Calculated properties

[r2SCAN meta-GGA] AgNpO4 (space group P21/c): formation energy = -2.00 eV per atom